Computed values

At the r2SCAN+rVV10 level, an unsupported 3-cation-layer (111) slab cleaved from ferroelectric o-HfO2 (Pca21) (bulk P ∥ c, clean slab) (remark: not checked against measurements) shows a polar displacement at the film center normalized to the bulk value (along the bulk polar direction) of 72 %, a magnitude of the in-plane cation–anion polar displacement at the film center of 0.211 Å and a polar displacement of cations relative to anions at the film center, toward the positive surface of 0.064 Å.